Simulation summary

- 4H-SiC (P63mc), S on C's site, 4H polytype, hexagonal (h) C site, neutral, 1e20 defects/cm³, 300 K, relaxation-time approximation: r2SCAN + T-matrix and Boltzmann transport (remark: this method missed its lab check) phonon frequency f_50 at 50% of the accumulated κ_ph 3.4 THz, phonon mean free path (MFP) at which cumulative κ reaches 50% of the total 1300 nm